| compound | symmetry | case | method | reciprocal of the direction-averaged inverse hole effective mass [m_0] | energy relative to the unstrained structure [meV/atom] | shearing stress (τ) [GPa] |
|---|---|---|---|---|---|---|
| monoclinic Al6As2PSb3 | Cm, No. 8 | +0.75% shear, axes [100] and [010] | PBEsol | 0.219 | 0.164 | 0.274 |